DFT results

The Hg(Ga) defect (site 1 of 3) in ordered Ga1.5Al0.5O3 (R3) (1 in every 12 substituted) was studied in LDA, where its total magnetization of the cell equals 1 μ_B and its maximum spin magnetic moment on a single atom equals 0.178 μ_B. B substituting for Si (site 2 of 2) in SnGeSi2O8 (P1) (1 in 4) was studied in mBJ, where its total magnetization of the cell equals 1 μ_B and its maximum spin magnetic moment on a single atom equals 0.761 μ_B. Within LDA, the B(Si) defect in α-cristobalite SiO2 (P41212) (1 in every 8 substituted) is found to have a total magnetization of the cell of 1 μ_B and a maximum spin magnetic moment on a single atom of 0.187 μ_B. The S(N) defect (next to 3 B) in SbBN2 (P-3m1) (1 in every 16 substituted) was studied in LDA (remark: doubtful: the moment doesn't fit the electron count, so bands are partly filled on this k-mesh), where its total magnetization of the cell equals 0.875 μ_B and its maximum spin magnetic moment on a single atom equals 0.085 μ_B. Br substituting for Se (site 1 of 3) in Mg6S2Se3Te (P3m1) (1 in 12) was studied in r2SCAN+rVV10 (remark: doubtful), where its total magnetization of the cell equals 0.081 μ_B and its maximum spin magnetic moment on a single atom equals 0.002 μ_B. The As(S) defect (next to 1 Ca and 3 Cd) in Ca2HgCdS4 (P3m1) (1 in every 16 substituted) was studied in r2SCAN, where its total magnetization of the cell equals 1 μ_B and its maximum spin magnetic moment on a single atom equals 0.405 μ_B. The V(Zn)⁰ defect in ZnMnSe2 (R3m) (cell size N_atoms = 28) was studied in PBEsol (remark: not the ground state), where its total magnetization of the cell equals 33 μ_B and its maximum spin magnetic moment on a single atom equals 4.089 μ_B. A neutral Ti vacancy in TiSiN2O (P1) (30-atom cell) was studied in LDA, where its total magnetization of the cell equals 2 μ_B. Within PBE, the Cu(i)⁰ defect in scheelite-type KO4I (cell size N_atoms = 24) is found to have a total magnetization of the cell of 0.997 μ_B and a maximum spin magnetic moment on a single atom of 0.436 μ_B. The C(N) defect (site 3 of 4) in α-Ge3N4 (1 in every 16 substituted) was studied in r2SCAN+rVV10 (remark: doubtful), where its total magnetization of the cell equals 1 μ_B. The N(O) defect (site 1 of 2) in ordered Ge0.5Si0.5O2 (C2221) (with 12.5% nitrogen) was studied in mBJ, where its total magnetization of the cell equals 1 μ_B and its maximum spin magnetic moment on a single atom equals 0.612 μ_B. Within PBE, Mn substituting for Li (site 1 of 2) in Li2TaNbO6 (R3) (1 in 8) (remark: doubtful: the moment doesn't fit the electron count, so bands are partly filled on this k-mesh) is found to have a total magnetization of the cell of 4.867 μ_B and a maximum spin magnetic moment on a single atom of 4.354 μ_B. N substituting for O (site 2 of 3) in theta-Al2O3 (C2/m) (16.7% N) was studied in LDA, where its total magnetization of the cell equals 1 μ_B and its maximum spin magnetic moment on a single atom equals 0.274 μ_B. Within SCC-DFTB (tight binding), the V(Si)⁰ defect (site 4 of 4) in Si (C2/m) (cell size N_atoms = 48) is found to have a total magnetization of the cell of 0.000 μ_B and a maximum spin magnetic moment on a single atom of 0.000 μ_B. Li8BC7 (C2/m) (large pair separation) was studied in PBE, where its total magnetization of the cell equals 2 μ_B and its maximum spin magnetic moment on a single atom equals 0.597 μ_B. A neutral Si vacancy in YScSi2O7 (C2) (33-atom cell) was studied in PBEsol, where its total magnetization of the cell equals 2 μ_B and its maximum spin magnetic moment on a single atom equals 0.388 μ_B.